DFT results

Compound  Symmetry  Case  Functional  Remark  Result  measured
Cr  Im-3m  (111) surface, 4.1 Å film  PBEsol  -  work function 4.04 eV  Cr (Im-3m): work function = 4.6 eV (average value)
tetragonal BaCaHf2O6  I-42m, no. 121  -  mBJ  -  electron effective mass 1.09 electron masses  -
monoclinic In2GaAlN4  Pm, no. 6  -  PBEsol  -  mean distance from Ga to its 4 nearest neighbours 1.958 Å; mean distance from In to its 4 nearest neighbours 2.144 Å  -
hexagonal gadolinium chloride  P6_3/m, no. 176  -  PBE  -  lattice constant a 7.563 Å; lattice constant c 4.056 Å  a = 7.36, c = 4.11 Å (hexagonal)
Be2TeSe  Cm  -  PBE  -  energy of mixing from BeSe and BeTe in the F-43m structure 27.88 meV/atom  -
MnP-type tungsten phosphide(001) surface  -  thickness t = 12.5 Å  r2SCAN  -  density of states within about 0.2 eV of the Fermi level 0.487 states/eV per atom  -
monoclinic WMo3SSe7  Cm, no. 8  nanosheet, number of layers: 1  HSE06@PBE  doubtful  ionization energy 5.54 eV  -
cubic MgZn7O8  Fm-3m, no. 225  -  PET-MAD-S 1.6 (machine-learned potential)  -  energy of mixing from ZnO and MgO in the Fm-3m structure -2.809 meV/atom  -
trigonal TiSiC2  P3m1, no. 156  P incorporated on the C sublattice (site 2 of 6), site fraction 1/18  PBEsol  -  lattice constant a 3.216 Å; lattice constant c 16.07 Å; mean distance from the doped site to its 4 nearest neighbours 2.272 Å; change in volume per atom 3.264 %  -
orthorhombic WMoSe3Te  Pmn2_1, no. 31  nanosheet, number of layers: 1  HSE06@PBE  doubtful  electron affinity 3.54 eV  -
ScInSi2O7  C2  -  SevenNet-0 (machine-learned potential)  -  formation energy -2.74 eV per atom  -
trigonal HgZn2Te3(11-20) surface  P3m1, no. 156  thickness t = 8.8 Å  LDA  -  calculated smallest direct gap 1.210 eV  -
rhombohedral SrCdF4(11-20) surface  R-3m, no. 166  thickness t = 7.9 Å  revTPSS  doubtful: it includes the strain energy of another functional's geometry  surface energy 0.44 J/m²  -
lonsdaleite (carbon)  P6_3/mmc, no. 194  (10-11) face, 12.5 Å slab, dangling bonds saturated with H  HSE06@PBE  -  electron affinity 0.71 eV  -
monoclinic Fe3Ni2(110) surface  C2/m, no. 12  thickness t = 3.7 Å  EAM (force field)  -  surface energy 1.81 J/m²  -
monoclinic SnSi3O8  C2, no. 5  Ge incorporated on the Si sublattice (site 2 of 2), site fraction 1/6  SevenNet-0+D3(BJ) (machine-learned potential)  -  substitution energy 3.60 eV  -
orthorhombic hafnium silicate(010) surface  Cmmm, no. 65  thickness t = 9.8 Å  MACE-MPA-0 (machine-learned potential)  -  surface energy 1.33 J/m²  -
orthorhombic WMoSe4  Pmma, no. 51  -  PBE+D3(BJ)  -  lattice constant a 12.74 Å; lattice constant b 3.277 Å; lattice constant c 5.677 Å; density 8.346 g/cm³; mean distance to the nearest neighbour 2.529 Å; mean spacing of the layers 6.370 Å  -
orthorhombic K3AuSi3Ge  Pmn2_1, no. 31  -  HSE06@PBE  -  calculated band gap 1.26 eV  -
SnGeSi2O8  P1  -  LDA  doubtful  hole mass (harmonic mean over directions) 3.539 m_e  -
Al2PSb  Cm  (010) surface, 10.4 Å film  HSE06@PBE  -  ionization energy 5.57 eV  -
rhombohedral InGaP2  R3m, no. 160  Pb incorporated on the In sublattice (site 1 of 2), site fraction 1/8  LDA  doubtful: it includes the strain energy of another functional's geometry  substitution energy 1.49 eV  -
orthorhombic tantalum(V) nitride(001) surface  -  thickness t = 5.1 Å  optB88-vdW  -  calculated band gap 0.73 eV  -
monoclinic InGa2Al2As5(010) surface  Cm, no. 8  thickness t = 8.2 Å  LAK  -  ionization energy 5.44 eV  -